Computed values

With r²SCAN with half a core hole, we obtain for an O atom (neighbours Ga at 1.92 Å (which has 4 O), Ga at 1.94 Å (5 O), Ga at 1.97 Å (4 O), In at 2.51 Å (5 O)) in reduced-density amorphous InGaZnO4 (ρ = 4.75 g cm⁻³) (undefected host, quenched structure no. 1, broadening width 1 eV, energies corrected to reproduce the experimental peak in ZnO) (remark: not checked against measurements; a learned potential made the glass) an O K-edge XANES peak height (absolute cross section, peak 1 of 3) of 1.33 Mb, a cross section at the 2nd of 3 maxima in the O K-edge NEXAFS of 1.34 Mb and a σ_peak (O K-edge XAS, peak 3 of 3) of 0.44 Mb.